DFT results

HSE06 predicts that an As-vacancy defect close to the Al2O3-on-InAs(001) interface (InAs termination: In) (depth 2.0 Å into InAs from interface 1 (top cation-terminated InAs(001)/Al2O3 interface), bonded to 4 In) (remark: one site in one model; one charge is only metastable; includes a wider rearrangement of the stack; the defect moves or rebonds away from this site; not converged with the cell's size; this method missed its lab check) has a transition level above valence band of InAs (+3/+2) of 0.39 eV, a transition level below conduction band of InAs (+3/+2) of -0.14 eV, a transition level above valence band of amorphous Al2O3 (+3/+2) of 2.73 eV, a transition level below conduction band of amorphous Al2O3 (+3/+2) of 2.71 eV, a transition level above valence band of InAs (-1/-3) of 1.50 eV and a transition level below conduction band of InAs (-1/-3) of -1.25 eV.